First-principles data

r2SCAN+rVV10 with HSE06 band edges predicts that interstitial Dy (Dyᵢ) in RbDyS₂ (R3̄m, no. 166) (in the growth that favours it most) has a formation energy for E_F in the middle of the band gap of 1.70 eV.

r2SCAN with HSE06 band edges predicts that F on the S site (F_S) in CdBeS₂ (Pna2₁, no. 33) (site 4a at 0.05 0.6 0.66, in the growth that favours it most) (remark: further charges may be stable) has a formation energy for E_F in the middle of the band gap of 1.55 eV.

r2SCAN with HSE06 band edges predicts that F on the S site (F_S) in Ag₂GaAlS₄ (I4̄, no. 82) (in the growth that favours it most) (remark: further charges may be stable) has a formation energy for E_F in the middle of the band gap of 1.74 eV.

r2SCAN with HSE06 band edges gives P on Si's site in Lu2SiO5 (P21/c) (in the growth that favours it most) a formation energy for E_F in the middle of the band gap of -0.23 eV.

r2SCAN with HSE06 band edges gives Ti on Ta's site in Ba2LaTaO6 (P21/c) (in the growth that favours it most) (remark: further charges may be stable) a formation energy for E_F in the middle of the band gap of 0.12 eV.

r2SCAN+rVV10 with HSE06 band edges gives B on the Te site (B_Te) in alpha-GeTe (R3m, no. 160) (in the growth that favours it most) a formation energy for E_F in the middle of the band gap of 2.05 eV.

r2SCAN with HSE06 band edges gives interstitial H (Hᵢ) in BaZn₂(PO₄)₂ (P2₁/c, no. 14) (in the growth that favours it most) a formation energy for E_F in the middle of the band gap of 1.22 eV.

r2SCAN with HSE06 band edges predicts that La on the Sr site (La_Sr) in SrAl₂O₄ (P2₁, no. 4) (site 2a at 0.2 0 0.03, in the growth that favours it most) (remark: further charges may be stable) has a formation energy for E_F in the middle of the band gap of -1.11 eV.